GaN (P63mc), F_i at the mixed-type threading dislocation (b = a+c), b = 1/3⟨11-23⟩, line direction [0001], slip plane (1-100), lowest-energy core found, one defect every 10.4 Å along the line by HSE06 on r2SCAN geometries (remark: not checked against measurements) => most stable charge state at the dislocation core with the Fermi level at mid-gap 0.00 e, ground-state charge of the defect in bulk material away from the dislocation, E_F at the middle of the band gap -1 e, (+2/0) transition level above the bulk valence band maximum for the defect at the dislocation core 1.51 eV, (0/-1) transition level above the bulk valence band maximum for the defect at the dislocation core 1.75 eV, charge transition level ε(+3/+2) in the bulk, relative to the VBM 0.51 eV, charge transition level ε(+2/-1) in the bulk, relative to the VBM 0.94 eV
interstitially incorporated Zn in amorphous Si4O5N2, electron chemical potential at midgap by r2SCAN+rVV10 on r2SCAN geometries (remark: not checked against measurements; a learned potential made the glass; no lower charge was tried) => equilibrium charge state 0.00 e